crystal; symmetry; case; functional; remark; result
InGaZnO4; P2/m; vacancy of Zn next to interstitial H, Ga and Zn ordered in rows, charge -1, Cs symmetry, local vibrational mode: the highest of 3, mainly a stretch of O-H; DFT (r2SCAN); -; "harmonic frequency shift on replacing the defect's hydrogen with deuterium -960.2 cm^-1; ratio of harmonic wavenumbers before and after replacing the H atom in the defect with deuterium 1.374; Δω_harm (¹⁶O → ¹⁸O at an O site 0.98 Å from the defect H) -11.5 cm^-1"
In-Ga-Zn oxide (amorphous, 1:4:1 metal atomic ratio); -; "O atom (bonded to 1 In and 2 Ga; 2.86 Å from the defect) at interstitial H (charge -1; as a hydroxyl; nearest metals Ga at 2.4 Å, Ga at 2.5 Å, In at 2.6 Å, Ga at 2.7 Å and In at 2.9 Å)"; DFT (r2SCAN); "such values missed their lab check; a learned potential made the glass; metals trap two of the electrons, and in HSE06 such forms are almost never as stable as charge +1; includes a lasting rearrangement of the glass"; "NQCC C_Q for ¹⁷O 4.33 MHz; asymmetry parameter η of the electric field gradient tensor 0.44"
free-standing Hf0.5Zr0.5O2 slab (parent phase: polar orthorhombic Pca21, orientation: (011), cation layers: 8); -; polar axis c, Hf and Zr in alternate planes, with 1 × (3 O replaced by 2 N) on each face per 37 Å² cell; r2SCAN+rVV10; not checked against measurements; "cation interlayer distance d_1,2, counted from the positive polar face 1.624 Å; cation interlayer distance d_2,3, counted from the positive polar face 1.802 Å; cation interlayer distance d_3,4, counted from the positive polar face 1.693 Å; cation interlayer distance d_4,5, counted from the positive polar face 1.845 Å; cation interlayer distance d_5,6, counted from the positive polar face 1.822 Å; cation interlayer distance d_6,7, counted from the positive polar face 1.745 Å"
ferroelectric LiNbO3; R3c; Ta in an interstitial position, each chemical potential set to the energy per atom of the pure element; hybrid DFT (HSE06); "a lower state may be missing; a hybrid suits this metal reservoir poorly; not checked against measurements"; ΔEf(q = +3) with the Fermi energy at the VBM -10.89 eV
bond cleavage in SiHCH3* to yield CH3* and SiH* on the Si-terminated TiSi(210) slab (bulk cell with b < c < a); -; -; harmonic transition-state theory on RPBE//rev-vdW-DF2; -; "log10 of the forward rate constant in s⁻¹ at 200 °C -2.4; log10 of the forward rate constant in s⁻¹ at 300 °C 0.3; log10 of the forward rate constant in s⁻¹ at 400 °C 2.2; log₁₀(k_−1/s⁻¹), reverse step, per site with θ = 1 for each reacting adsorbate, T = 300 °C 9.5"
Sn on N's site in free-standing monolayer h-BN; -; -; hybrid DFT (HSE06); such values missed their lab check; "transition level ε(0/+1) measured from the VBM 1.32 eV; (+1/0) transition level referenced to vacuum -5.25 eV; transition level ε(−1/0) measured from the VBM 3.64 eV; (0/-1) transition level referenced to vacuum -2.92 eV"
one Kr atom on free-standing monolayer h-BN with a ten-atom hole (two fused rings) whose 8 rim atoms each carry one H; -; the relaxed defect's two sides differ, and one is called the upper, in its physisorption well on the way out below; r2SCAN+rVV10; -; total magnetic moment 0.00 μ_B
tetragonal WSi2 (tungsten silicide); I4/mmm; Cu-for-W substitution; r2SCAN + defect scattering theory; "not checked against measurements; only the initial slope, as a whole at.% may add far less"; "isotropic average of the dilute-limit defect resistivity per at.% 85.2 μΩ cm per at.%; Δρ0,a/c in the dilute limit 116 μΩ cm per at.%; Δρ0,c per at.% in the dilute limit 23.9 μΩ cm per at.%"
gaseous TiCl(NMe2)⁻; -; doublet, anion of: chloro(dimethylamido)titanium; ωB97X-D3(BJ); a ground state's spin is unsure; "q_Hirshfeld(Ti) -0.18 e; q_Hirshfeld(Cl) -0.40 e; dimethylamido ligand charge (Hirshfeld) -0.42 e; Hirshfeld spin population on the Ti atom 1.04; Hirshfeld spin population on the Cl atom 0.00; Hirshfeld spin population of the NMe2 group -0.04"
Al_4/α-cristobalite SiO2(101), F coverage 4.9 per nm²; -; most stable flat-lying geometry; r2SCAN+rVV10; -; "minimum Al-Al interatomic distance in the cluster 2.53 Å; d_min(F_surf) 3.34 Å; total Bader charge of the cluster 0.12 e; Hirshfeld net spin population N↑ − N↓ of the cluster 0.0 μ_B; E_adh (vs. isolated cluster at its as-adsorbed geometry, positive if bound) 0.35 eV"
wurtzite ZnO; -; Au-for-Zn substitution, charge +2, spin 1/2, about Cs symmetry, nucleus: O with 3 Zn at 1.95 to 2.06 Å and 1 Au at 2.01 Å, 3.48 Å from the atom with the most spin, mean of 2 alike; PBEsol on HSE06 geometries; -; "isotropic part of the ¹⁷O hyperfine tensor -2.18 MHz; anisotropic ¹⁷O hyperfine coupling constant b (A∥ = a + 2b) -7.49 MHz; electric quadrupole interaction constant eQV_zz/h of O-17 -5.27 MHz; spin density integrated over the atom's Voronoi cell 0.042 electrons"
He + Cr system (two neutral atoms in free space); -; lowest state identified, atoms colliding head-on, vs. initial relative kinetic energy; scalar-relativistic Hartree-Fock; not checked against measurements; "distance of closest approach r0 at E = 1000 eV 0.2161 Å; distance of closest approach r0 at E = 3000 eV 0.1133 Å"